Simulation summary

At the DFT-r2SCAN level, CuTiTe2 (P3m1) shows a spin polarization of the current (negative for minority spin) of 87 %, a smallest unscreened plasma frequency for any polarisation direction of 0.25 eV, a largest principal value of the plasma frequency tensor of 0.51 eV, a ρ × λ of 483.3 10⁻¹⁶ Ω m², a product of bulk resistivity and mean free path along the most favourable axis of 392.7 10⁻¹⁶ Ω m² and a product of bulk resistivity and mean free path along the least favourable axis of 897.1 10⁻¹⁶ Ω m².